Calculated properties

We ran Boltzmann equation in r2SCAN on Sr3GeO5 in P4/ncc (temperature: 300) and found that its Tr(κ_L)/3 at 300 K from DFT (r2SCAN) and the Boltzmann transport equation is 2.36 W/(m·K), its lowest principal lattice thermal conductivity at 300 K from the phonon Boltzmann equation with r2SCAN force constants is 2.16 W/(m·K), its anisotropy factor κ_lat(max)/κ_lat(min) at T = 300 K from the BTE with the r2SCAN meta-GGA is 1.14, its average frequency-normalised phonon broadening at 300 K at the r2SCAN level is 3.6 % and its off-diagonal share of κ_lat at 300 K with the r2SCAN meta-GGA is 26 %. When Ga2Si3Se2 in P-3m1 (temperature: 300) is calculated with Boltzmann equation in r2SCAN+rVV10, the Tr(κ_L)/3 at 300 K from DFT (r2SCAN) and the Boltzmann transport equation is 23.82 W/(m·K), the lowest principal lattice thermal conductivity at 300 K from the phonon Boltzmann equation with r2SCAN force constants is 1.09 W/(m·K), the κ_L,max/κ_L,min (r2SCAN+vdW, 300 K) is 32.3, the average frequency-normalised phonon broadening at 300 K from r2SCAN including dispersion interactions is 0.6 % and the coherence fraction κ_C/(κ_P + κ_C) at 300 K from r2SCAN BTE calculations is 0.47 %. We ran Boltzmann equation in r2SCAN+rVV10 on CdBe4Te5 in I-4 (temperature: 300) and found that its Tr(κ_L)/3 at 300 K from DFT (r2SCAN) and the Boltzmann transport equation is 11.58 W/(m·K), its lattice thermal conductivity along the least conductive direction at 300 K (dispersion-corrected r2SCAN) is 11.26 W/(m·K), its κ_L,max/κ_L,min (r2SCAN+vdW, 300 K) is 1, its average frequency-normalised phonon broadening at 300 K from r2SCAN including dispersion interactions is 0.6 % and its coherence fraction κ_C/(κ_P + κ_C) at 300 K from r2SCAN BTE calculations is 0.72 %. We ran Boltzmann equation in r2SCAN+rVV10 on Ag3TaTe4 in P-43m (temperature: 300) and found that its Tr(κ_L)/3 at 300 K from DFT (r2SCAN) and the Boltzmann transport equation is 2.23 W/(m·K), its lowest principal lattice thermal conductivity at 300 K from the phonon Boltzmann equation with r2SCAN force constants is 2.23 W/(m·K), its anisotropy factor κ_lat(max)/κ_lat(min) at T = 300 K from the BTE with the r2SCAN meta-GGA is 1.00, its mean ratio of phonon line width to phonon frequency at 300 K (DFT-BTE, r2SCAN) is 2.13 % and its coherence fraction κ_C/(κ_P + κ_C) at 300 K from r2SCAN BTE calculations is 2.32 %. We ran Boltzmann equation in r2SCAN on aluminum nitride in P42/mnm (temperature: 300) and found that its Tr(κ_L)/3 at 300 K from DFT (r2SCAN) and the Boltzmann transport equation is 250.99 W/(m·K), its κ_lat along the lowest-conductivity axis (T = 300 K, r²SCAN) is 216 W/(m·K), its anisotropy factor κ_lat(max)/κ_lat(min) at T = 300 K from the BTE with the r2SCAN meta-GGA is 1.48, its mean ratio of phonon line width to phonon frequency at 300 K (DFT-BTE, r2SCAN) is 0.20 % and its coherence fraction κ_C/(κ_P + κ_C) at 300 K from r2SCAN BTE calculations is 0.00 %. In experiments on AlN (P63mc), the thermal conductivity is 2.5 W/(cm K), or 250 W/(m K) (single crystal, 300 K, grown by sublimation). We ran Boltzmann equation in r2SCAN on Nd2PdPtO5 in P41 (temperature: 300) and found that its Tr(κ_L)/3 at 300 K from DFT (r2SCAN) and the Boltzmann transport equation is 6.23 W/(m·K), its κ_lat along the lowest-conductivity axis (T = 300 K, r²SCAN) is 6.00 W/(m·K), its anisotropy factor κ_lat(max)/κ_lat(min) at T = 300 K from the BTE with the r2SCAN meta-GGA is 1.11, its mean ratio of phonon line width to phonon frequency at 300 K (DFT-BTE, r2SCAN) is 1.08 % and its coherence fraction κ_C/(κ_P + κ_C) at 300 K from r2SCAN BTE calculations is 6.89 %. When LiTlS in P4/nmm (temperature: 300) is calculated with Boltzmann equation in r2SCAN+rVV10, the Tr(κ_L)/3 at 300 K from DFT (r2SCAN) and the Boltzmann transport equation is 1.05 W/(m·K), the mean ratio of phonon line width to phonon frequency at 300 K (DFT-BTE, r2SCAN) is 6.09 % and the coherence fraction κ_C/(κ_P + κ_C) at 300 K from r2SCAN BTE calculations is 12.34 %. When Ge2SiO6 in P42/mnm (temperature: 300) is calculated with Boltzmann equation in r2SCAN, the Tr(κ_L)/3 at 300 K from DFT (r2SCAN) and the Boltzmann transport equation is 36.37 W/(m·K), the κ_lat along the lowest-conductivity axis (T = 300 K, r²SCAN) is 33.4 W/(m·K), the anisotropy factor κ_lat(max)/κ_lat(min) at T = 300 K from the BTE with the r2SCAN meta-GGA is 1.27, the mean ratio of phonon line width to phonon frequency at 300 K (DFT-BTE, r2SCAN) is 0.74 % and the coherence fraction κ_C/(κ_P + κ_C) at 300 K from r2SCAN BTE calculations is 1.36 %. We ran Boltzmann equation in r2SCAN on ZnAlP2N5 in Cm (temperature: 300, grain: 20) and found that its Tr(κ_L)/3 at 300 K from DFT (r2SCAN) and the Boltzmann transport equation is 26.34 W/(m·K), its lowest principal lattice thermal conductivity at 300 K from the phonon Boltzmann equation with r2SCAN force constants is 13.98 W/(m·K), its anisotropy factor κ_lat(max)/κ_lat(min) at T = 300 K from the BTE with the r2SCAN meta-GGA is 3.46, its mean ratio of phonon line width to phonon frequency at 300 K (DFT-BTE, r2SCAN) is 1.05 %, its coherence fraction κ_C/(κ_P + κ_C) at 300 K from r2SCAN BTE calculations is 0.65 % and its direction-averaged κ_L (r2SCAN, 300 K, 20 nm grains) is 9 W/(m·K). When KYMg4Se4S2 in P-3m1 (temperature: 300) is calculated with Boltzmann equation in r2SCAN, the Tr(κ_L)/3 at 300 K from DFT (r2SCAN) and the Boltzmann transport equation is 7.44 W/(m·K), the κ_lat along the lowest-conductivity axis (T = 300 K, r²SCAN) is 2.31 W/(m·K), the ratio of the largest to the smallest principal lattice thermal conductivity at 300 K calculated with r2SCAN is 4.3, the average frequency-normalised phonon broadening at 300 K at the r2SCAN level is 0.9 % and the coherence fraction κ_C/(κ_P + κ_C) at 300 K from r2SCAN BTE calculations is 2.00 %. When RaLa2ZnTe5 in I4/mcm (temperature: 300) is calculated with Boltzmann equation in r2SCAN, the Tr(κ_L)/3 at 300 K from DFT (r2SCAN) and the Boltzmann transport equation is 0.55 W/(m·K), the lowest principal lattice thermal conductivity at 300 K from the phonon Boltzmann equation with r2SCAN force constants is 0.51 W/(m·K), the anisotropy factor κ_lat(max)/κ_lat(min) at T = 300 K from the BTE with the r2SCAN meta-GGA is 1.11, the mean ratio of phonon line width to phonon frequency at 300 K (DFT-BTE, r2SCAN) is 4.47 % and the coherence fraction κ_C/(κ_P + κ_C) at 300 K from r2SCAN BTE calculations is 28.24 %. When Cu7MgGe8O24 in P2/m (temperature: 300) is calculated with Boltzmann equation in r2SCAN (remark: without scattering by spins), the Tr(κ_L)/3 at 300 K from DFT (r2SCAN) and the Boltzmann transport equation is 2.58 W/(m·K), the lowest principal lattice thermal conductivity at 300 K from the phonon Boltzmann equation with r2SCAN force constants is 0.98 W/(m·K) and the anisotropy factor κ_lat(max)/κ_lat(min) at T = 300 K from the BTE with the r2SCAN meta-GGA is 5.20.